First-principles data

Within DFT-r2SCAN, Y3Pt2 (P-3m1) is found to have an energy width ΔE of the hyperbolic window of 0.00 eV and an interband ε_2 averaged over 800–2500 nm of 26.
Within DFT-r2SCAN, Mg3IrPd2In3 (P-62m) is found to have an energy width ΔE of the hyperbolic window of 0.00 eV and an interband ε_2 averaged over 800–2500 nm of 36.